Calculated properties

With r2SCAN, we obtain for Sc2Ga5IrO12 [P-1] a formation energy from the elements of -2.33 eV atom⁻¹.
Calculations on tetragonal Hf8NiBa18O36 [No. 139] with r²SCAN+U yield a formation energy from the elements of -3.34 eV atom⁻¹.
With PBEsol, we obtain for tetragonal Cd7Cu4Na [No. 127] a formation energy from the elements of 0.05 eV atom⁻¹.
Calculations on monoclinic Hf12SrS8 [No. 10] with r2SCAN yield a formation energy from the elements of -1.32 eV atom⁻¹.
With r2SCAN, we obtain for CuSc5S8 [F-43m] a formation energy from the elements of -1.96 eV atom⁻¹.
Calculations on orthorhombic ReTi35Hf12 [No. 38] with r2SCAN yield a formation energy from the elements of 0.03 eV atom⁻¹.
With r²SCAN+U, we obtain for triclinic Ba6Mn5V2O42P11 [No. 1] a formation energy from the elements of -2.78 eV atom⁻¹.
With r2SCAN, we obtain for AlZr3Ti5WO20 [P-1] a formation energy from the elements of -3.31 eV atom⁻¹.